r2SCAN on r2SCAN+rVV10 geometries gives a surface Al atom (bonded to 5 O, and to S of the adsorbate; 0.8 Å below the adsorbate-free surface's top heavy atom) beside the adsorbed product of the step OH* + EtSH → SEt* + H2O on hydroxylated α-Al2O3(0001) (15.3 bridging OH/nm²) (coverage 0.73 per nm²) (remark: the product may have lower forms) a Bader charge of Al (ground state) of 2.47 e and a Bader charge of Al (with the core hole, counting its charge) of 2.76 e.